Computed values

Co2As2O7 (space group C2) was studied in r2SCAN+U (remark: the crystal is unstable), where its ΔE for O2 release equals 2.62 eV per molecule.